Simulation summary

[HSE06] trigonal NaTl2CrCl6 (space group P-3m1), (11-20) slab, 10.3 Å thin film: total magnetic moment per atom = 0.3 μB/atom